As(NMe2)3 adsorbed on α-cristobalite SiO2(101) with 4.9 single silanols per nm², coverage 0.61 per nm², intact by r2SCAN+rVV10 -> shortest H···N hydrogen-bond distance (surface O-H donor) 1.57 Å, largest Δr(As–N) upon adsorption 0.081 Å, largest Δr(C–N) upon adsorption 0.020 Å